{"formula": "amorphous SiO2 with 4.1 OH per nm²", "case": "reaction O-[C8H11O2Si]* + MoCl5 → O-MoCl4* + [C8H11O2Si]Cl at a full inhibitor layer of trimethoxy(phenyl)silane (bound by SiPh(OMe)3 + H* → SiC8H11O2* + CH4O; 2.1 per nm²), 1.45 nm² cell, gas at 10 Pa", "xc": "transition-state theory on r²SCAN+rVV10", "remark": "not checked against measurements; an unconfirmed saddle; one patch of a glass that a learned potential made; the slab has a lower form; with estimated vibrations", "log₁₀ of the Arrhenius prefactor for the surface reaction starting from the adsorbed state, in s⁻¹, at 400 °C": 11.8, "log10 of the rate constant from the adsorbed state in s⁻¹ at 400 °C": -3.7}
{"formula": "hexagonal wurtzite AlN having Ca on 6.25% of its cation sites and compensating vacancies on 2.08% of its N sites", "case": "zero external stress, random alloy modelled by one Al₄₅Ca₃N₄₇ SQS, no domain walls", "xc": "r²SCAN", "remark": "not checked against measurements", "stress-form piezoelectric constant (e33) [C/m2]": 2.18, "stress-form piezoelectric constant (e31) [C/m2]": -0.30, "stress-form piezoelectric constant (e15) [C/m2]": -0.32, "effective piezoelectric stress coefficient e31,f of a clamped film [C/m2]": -0.95}
{"formula": "Gd-doped polar orthorhombic HfO₂ (Pca2₁) with Gd on 6.25% of cation sites and charge-compensating vacancies on 1.56% of O sites", "case": "(111) film, in-plane biaxial strain -3%, a single quasi-random Hf₃₀Gd₂O₆₃ configuration", "xc": "GGA-PBEsol", "remark": "not checked against measurements", "a-axis length [Å]": 5.175, "unit-cell edge b [Å]": 4.988, "c [Å]": 5.044}
{"formula": "Si₅₂N₅₆H₁₆ supercell representing Si-rich amorphous SiN:H with 13 at% H", "case": "reaction Si-H + HF → Si-F + H2 of one molecule with one Si-H bond, at one 1.47 Å bond picked for a low transition state, with the attacked Si bonded to 1 H and 3 N, and the leaving H to 1 Si, in the product", "xc": "r²SCAN+rVV10", "remark": "the glass is a bond-switching model", "Bader atomic charge Q of the attacked silicon centre [e]": 3.16, "Bader effective charge of the F atom originating from the molecule [e]": -0.87}
{"formula": "the gas-phase reaction GeCl3(OiPr) → GeHCl3 + Me2CO", "xc": "transition-state theory on CCSD(T)//PBE0-D3(BJ)", "remark": "not checked against measurements", "log10 of the high-pressure-limit rate constant in s⁻¹ at 200 °C": -16.0, "log10 of the high-pressure-limit rate constant in s⁻¹ at 300 °C": -10.9, "log10 of the high-pressure-limit rate constant in s⁻¹ at 400 °C": -7.3}
{"formula": "non-crystalline In-Zn oxide of metal composition In:Zn = 1:3", "case": "In atom (bonded to 5 O; 3.23 Å from the defect) at an O vacancy (charge +2; the missing O was bonded to 2 In and 2 Zn; nearest metals In at 2.2 Å, Zn at 2.5 Å, Zn at 2.5 Å, In at 2.7 Å and In at 3.2 Å)", "xc": "r²SCAN", "remark": "not checked against measurements; a learned potential made the glass; without the cell's charged background, about 0.2 eV higher per unit of positive charge; with the core hole its sign may differ", "initial-state In 1s core-level binding energy shift relative to the In average in the defect-free film [eV]": 0.08, "change in the atom's initial-state In 1s binding energy on introducing the defect [eV]": 0.11}
{"formula": "amorphous In-Ga-Zn oxide (In:Ga:Zn = 2:1:3)", "case": "H atom (of a hydroxyl; nearest O at 1.051 and 1.40 Å; its O has In at 2.17 Å (which has 6 O), In at 2.28 Å (6 O), In at 2.46 Å (4 O)) at interstitial H (charge -1; as a hydroxyl; nearest metals Zn at 2.4 Å, Zn at 2.5 Å, In at 2.6 Å, In at 2.6 Å and In at 2.7 Å)", "xc": "r²SCAN", "remark": "such values missed their lab check, which had only other elements; a learned potential made the glass; metals trap two of the electrons, and in HSE06 such forms are almost never as stable as charge +1; includes a lasting rearrangement of the glass", "²H quadrupolar coupling constant (C_Q) [MHz]": 0.104, "ηQ": 0.06}
{"formula": "product complex of the gas-phase reaction Zr(N(CH3)2)4 + cyclo[NHSiH2NHSiH2] → Zr(cyclo[NSiH2NHSiH2])(N(CH3)2)3 + HN(CH3)2", "case": "singlet; second reactant: a molecular model of a silazane ring of two Si; surface modeled: silicon nitride", "xc": "ωB97X-D3(BJ)", "remark": "a structure keeps a stray imaginary mode", "entropy change from the isolated reactants at 298 K and 1 bar [J/(mol K)]": -206.9}
{"formula": "ScAl", "sg": "Pm3̄m", "case": "randomly distributed substitutional Al on Sc sites, Sc-site fraction 12%, overall site fraction 6.1/100", "xc": "GGA-PBEsol", "remark": "many defects may have changed form on relaxing; a cell changed shape, which a film might not allow", "calculated density [g/cm^3]": 3.12, "volume change relative to the perfect crystal with the same number of lattice sites (uncertainty at least 0.5 percentage points) [%]": -1.3}
{"formula": "cubic Laves phase SrPd₂", "sg": "Fd3̄m", "case": "structure optimized with r2SCAN", "xc": "HSE06 + Boltzmann transport with a constant relaxation time", "remark": "the same calculation in r2SCAN missed its lab check on Hall coefficients for a constant mean free path; the mean Hall coefficient's sign depends on the scattering that is assumed", "ordinary RH (295 K, B → 0) [×10⁻¹⁰ m³/C]": 1.40}
{"formula": "clean Cu(111)", "case": "HfCl4 adsorbed on a full inhibitor layer of HCOOH (bound by HCOOH → CHO2* + ½ H2; 6.7 per nm²), lateral cell area: 1.48 nm²", "xc": "r²SCAN+rVV10", "remark": "not checked against measurements; the inhibitors move aside, over an unknown barrier", "E_ads of the molecule (negative = bound) [eV]": -1.77}
{"formula": "HCl(ads) + O(ads) → OH(ads) + Cl(ads) on Si-terminated tetragonal WSi₂(112)", "xc": "rev-vdW-DF2", "remark": "not checked against measurements; the surface itself rearranges", "ΔE_rxn (species adsorbed separately) [eV]": -1.72}
{"formula": "vacancy-compensated Sr-doped HfO₂ in the antipolar Pbca structure, 3.12% Sr on cation sites, 1.56% V_O on O sites", "case": "polar-phase (001) in-plane lattice, ε∥ = -2%, this phase in its lowest-energy epitaxial orientation, single quasirandom Hf₃₁SrO₆₃ supercell", "xc": "r²SCAN+rVV10", "remark": "not checked against measurements", "shortest pseudocubic lattice parameter [Å]": 4.922, "length of the middle pseudocubic axis [Å]": 5.138, "longest pseudocubic lattice constant [Å]": 5.247}
{"formula": "calcium–zinc neutral-atom pair in isolation", "case": "lowest state identified, atoms colliding head-on, vs. initial relative kinetic energy", "xc": "scalar-relativistic PBE0", "remark": "not checked against measurements", "minimum internuclear distance at a collision energy of 1000 eV [Å]": 0.517, "minimum internuclear distance at a collision energy of 3000 eV [Å]": 0.3481}
{"formula": "one F atom replacing one O atom in amorphous In-Ga-Zn oxide (In:Ga:Zn atomic ratio 1:3:2)", "case": "O site, original bond lengths 1.82 Å (Ga) and 1.99, 2.00, 2.02 Å (Zn), Fermi energy at the CBM, relative to ½F₂ and ½O₂", "xc": "HISS", "remark": "a learned potential made the glass; not checked against measurements; one site in one model", "E_f (q = +1) [eV]": -0.19, "E_f (q = -1) [eV]": 0.16}
{"formula": "formation of CH₃C(CH)(CH₂)NH₂* and H* from CH₃C(CH₂)₂NH₂* on the Mo/N-terminated β-Mo₂N(001) slab", "xc": "optB88-vdW//rev-vdW-DF2", "remark": "the same calculation in rev-vdW-DF2 missed its lab check", "activation energy (Ea) relative to the adsorbed reactant state [eV]": 0.66}
{"formula": "a-Al₂O₃ on a-SiO₂", "case": "O atom (bonded to 2 Si at 1.67 to 1.81 Å and 1 Al at 1.89 Å; 4.6 Å from the defect's centre; 0.5 Å into the amorphous Al2O3 from the interface) at an O vacancy (charge +2; 1.7 Å into the amorphous SiO2 from the interface) in a stack", "xc": "HSE06 ΔSCF", "remark": "atoms' shifts narrowly missed their lab check; one small model of the interface; atoms move off their sites; not converged with the cell's size", "O 1s BE shift vs. the same atom without the defect [eV]": 3.84}
{"formula": "monoclinic (P21/c) ZrO2 with Si on 6.25% of the cation sites", "case": "clamped to the polar phase's (001) plane at +3% biaxial strain, in its own lowest orientation, one quasi-random Zr30Si2O64 cell", "xc": "r²SCAN+rVV10", "remark": "not checked against measurements", "tr(ε^S)/3 (static, relative)": 19.3, "low-frequency clamped dielectric constant normal to the film, long and twofold axes in-plane": 20.8, "orientationally averaged ε∞": 4.74, "lowest principal static dielectric constant at constant strain": 16.7, "intermediate principal value of the clamped static dielectric tensor": 20.1, "largest principal static relative permittivity ε^S": 21.0}
{"formula": "zirconium-doped tetragonal HfO₂ (P42/nmc) at 50% cation substitution, dopants stacked in consecutive adjacent cation planes normal to the polar structure's b axis", "case": "unstrained Hf₁₆Zr₁₆O₆₄ supercell", "xc": "GGA-PBEsol", "remark": "the same calculation in r2SCAN+rVV10 missed its lab check", "total energy difference with respect to the polar Pca2_1 polymorph [meV per formula unit]": 50.9}
{"formula": "elementary step H₂O* → OH* + H* on the Si termination of tetragonal MoSi₂(112) at 14.5 nm⁻² O precoverage", "case": "simulation cell of 1.24 nm² in the surface plane", "xc": "harmonic transition-state theory on r²SCAN+rVV10//rev-vdW-DF2", "remark": "the same calculation in rev-vdW-DF2 missed its lab check on clean surfaces' barriers; the surface itself rearranges; the layer rearranges into a lower form than its reference; the layer has a lower arrangement that the search missed; the barrier may be too high, as the path starts above the reactants' lowest state; the layer rearranges into a higher form than its reference, and a lower one may exist; may include a further rebuilding of the surface", "log10(k_rev/s⁻¹) at 300 °C, per site at unit coverages": -1.3}
{"formula": "SiMe3(NMe2) adsorbed on bare RuO2(110)", "case": "coverage 0.85 per nm², reacted: split into SiC3H9 (on O) and C2H6N (on Ru), 1 Si-N bond opened", "xc": "rev-vdW-DF2", "remark": "the same calculation in r2SCAN+rVV10 missed its lab check; other products may be lower", "adsorption energy of the reacted state relative to the gas-phase molecule (negative if exothermic) [eV]": -3.09}
{"formula": "substitutional defect Cr_S in an unsupported 2H-MoS₂ sheet one monolayer thick", "xc": "HSE", "remark": "a hybrid suits the metal reservoir poorly; a lower bound, as the guest's own compounds aren't counted; not checked against measurements", "defect formation energy in the neutral charge state, Mo-rich limit, bulk bcc Cr as the Cr reservoir [eV]": 1.75, "defect formation energy in the neutral charge state, S-rich limit, bulk bcc Cr as the Cr reservoir [eV]": 3.21}
{"formula": "Al", "sg": "Fm-3m", "case": "Ga on Al's site at the coherent twin boundary on (111), relative to its site in the bulk", "xc": "RPBE on rescaled r²SCAN geometries (VASP)", "remark": "not checked against measurements", "site energy at 0.0 Å from the fault center (hexagonal stacking) [eV]": -0.029, "relative energy of the site with local cubic stacking at a distance of 2.3 Å from the middle of the fault [eV]": -0.004}
{"formula": "structural model 3 of SiO₂ on (001)-oriented Si", "case": "Si atom (bonded to 1 F at 1.61 Å and 3 Si at 2.33 to 2.35 Å; bonded to the added F; 1.0 Å into the Si from the interface) at a Si dangling bond (backed by three Si, a model of the Pb1 centre) with added F (charge 0; 0.2 Å into the Si from the interface) in a stack", "xc": "HSE", "remark": "one small model of the interface", "IAO partial charge on Si in the ground state [e]": 0.53}
{"formula": "wurtzite AlN co-doped with Zn (4.17% of cation sites) and Si (4.17% of cation sites)", "case": "relaxed lattice parameters and positions (zero stress), one Al₄₄Zn₂Si₂N₄₈ SQS, no configurational averaging", "xc": "r²SCAN", "c-axis longitudinal acoustic velocity with piezoelectric stiffening [km/s]": 10.99}
{"formula": "Al(CH3CH(CH2)CH3)Br2 adsorbed on Al-terminated γ-TiAl(110)", "xc": "optB88-vdW//rev-vdW-DF2", "remark": "the same calculation in rev-vdW-DF2 missed its lab check", "binding energy to the surface (negative if bound) [eV]": -1.99, "formation energy relative to Al(s), HBr(g), CH₄(g) and H₂(g) [eV]": -1.84}
{"formula": "Si₀.₅Ge₀.₅(100)-(2×1) surface with one H on each dimer atom, after Br has replaced 1.6 H per nm²", "case": "removal of one surface atom as SiBr(g), lateral cell area of 1.23 nm²", "xc": "r²SCAN+rVV10", "remark": "not checked against measurements; an upper bound; one random arrangement of the alloy", "minimum removal energy over the sites sampled, any ligands coming from the surface [eV]": 6.12}
{"formula": "gas-phase reaction WEt6 + NH3 → WEt5(NH2) + C2H6", "xc": "ωB97M-V//PBE0-D3(BJ)", "remark": "not checked against measurements; the barrier from the reactants' complex may be much higher", "single-step enthalpy barrier at 298 K from separated reactants [kJ mol⁻¹]": 72.5, "GTS − ΣG(separated reactants) at 298 K and 1 bar, one step [kJ mol⁻¹]": 119, "GTS − ΣG(separated reactants) at 500 K and 1 bar, one step [kJ mol⁻¹]": 150, "GTS − ΣG(separated reactants) at 700 K and 1 bar, one step [kJ mol⁻¹]": 180}
{"formula": "(NH)_Se in free-standing monolayer 2H-WSe₂", "xc": "HSE", "ground-state charge for electron chemical potential at midgap [e]": 0.00, "only stable defect charge [e]": 0.00}
{"formula": "the gas-phase dissociation GeH3(SMe)⁻ → GeH3 + SMe⁻", "xc": "ωB97M-V//ωB97X-D3(BJ)", "remark": "not checked against measurements; the ion is at best metastable", "ΔE of dissociation at 0 K [eV]": 1.04}
{"formula": "non-crystalline Ga-Zn oxide of metal composition Ga:Zn = 1:5", "case": "O atom (neighbours Zn at 1.92 Å (which has 3 O), Zn at 1.94 Å (4 O), Zn at 1.97 Å (4 O), Zn at 2.04 Å (5 O); 2.49 Å from the defect) at interstitial H (charge 0; as H on metal; nearest metals Zn at 1.8 Å, Zn at 1.8 Å, Zn at 2.6 Å, Zn at 2.7 Å and Zn at 3.1 Å)", "xc": "HSE06 on r²SCAN geometries", "remark": "a learned potential made the glass; the structure isn't a minimum in HSE06; this form is never the stable one in HSE06", "local s spin magnetization inside the PAW sphere [electrons]": 0.003, "p-projected spin density integrated over the atomic PAW sphere [electrons]": 0.154}
{"formula": "Si₃₀B₈O₇₂ glass (a borosilicate with cation ratio B:Si = 4:15)", "case": "reaction B-O + H2O → B-OH + H-O of one molecule with one B-O bond, product structure for a typical bond of length 1.37 Å, where the B under attack has 3 O neighbors and the departing O has 1 B and 1 Si, at 130° to the bond", "xc": "r²SCAN+rVV10", "remark": "the glass is a bond-switching model", "leaving-group distance d(B–O_lg) at the attacked B [Å]": 2.63, "d(B–O) between the attacked atom and the O from the molecule [Å]": 1.36, "r(O_mol···H_transferred) [Å]": 3.11, "O(leaving)–H(transferred) distance [Å]": 0.97}